Computed values

formula, case, method, remark, segregation energy from a substitutional site in bulk Ru (negative if bound) [eV]
Sn impurity at the (21-31) twin boundary of hcp Ru, "solute on the Ru site 2.2 Å away from the interface plane, boundary area of 0.93 nm² per solute atom", r²SCAN, this method missed its lab check, -0.61
Mg at the Ru(0001)/TiN(111) coincidence interface with Ti-terminated TiN, "substitution at the most open Ru site, coverage one solute per 1.01 nm², 16 and 13 surface cells matched, relative rotation 13.9°, TiN strained 0.3% and 0.3%", r²SCAN, "not checked against measurements; an idealized interface, with no sites tried inside the TiN", -0.23